compound  system  method  remark  ε(+2/+1) − E<sub>VBM</sub>, a-Si<sub>3</sub>N<sub>4</sub> [eV]
V_O near the interface of SiO<sub>2</sub> and Si<sub>3</sub>N<sub>4</sub>, with SiO<sub>2</sub> on top  1.5 Å from interface 1 in a-SiO<sub>2</sub>, coordinated by 2 Si  r²SCAN  one site in one model; a metastable level in HSE06; the carrier is trapped on other atoms nearby; not converged with the cell's size; the same calculation in HSE06 missed its lab check  0.30